GGA-PBE gives the (110) facet of bcc tantalum (13.9 Å film) a work function φ of 4.72 eV. As measured, it has a work function of 4.8 eV (single crystal, (110) face, linear temperature fit extrapolated to 0 K, thermionic emission).
LDA gives Pd2IrNiSi8 in P2/m an electronic DOS in a window of about ±0.4 eV centered on the Fermi energy of 0.255 states/eV per atom.